| compound | symmetry | method | a-axis lattice constant [angstrom] | unit cell dimension c [angstrom] | density [g/cc] | average nearest-neighbor distance [angstrom] | experiment |
|---|---|---|---|---|---|---|---|
| CoFe | P-6m2 | DFT-PBEsol | 2.422 | 3.864 | 9.710 | 2.385 | CoFe (phase not stated): density = 8031 kg/m³, or 8.031 g/cm³ |